According to HSEsol, Sr4Sb2S (I4/mmm) has a volume per atom of 35.9 Å³/atom.

According to optB88-vdW, CsNa2NbO4 (I-42m) has a volume per atom of 18.1 Å³/atom.

At the HSE06+D3 level, MgAl2GeO6 (#164) (-1.6% biaxial strain in the (0001) plane) shows a theoretical direct band gap of 2.115 eV, a strain-induced change in total energy of 7.977 meV/atom and an average of the two in-plane principal stresses (tension taken as positive) of -7.527 GPa.

According to GGA-PBEsol, ScBiO3 (#9) (remark: doubtful) has an orientationally averaged effective hole mass (harmonic average) of 1.715 m0.